DFT results

At the DFT-HSE06 level, Mg(OH)<sub>2</sub>·H<sub>2</sub>O (No. 5) shows a theoretical band gap of 5.06 eV.
According to r2SCAN+U, Sr<sub>2</sub>YFe<sub>3</sub>O<sub>8</sub> (No. 123) has a theoretical band gap of 1.55 eV.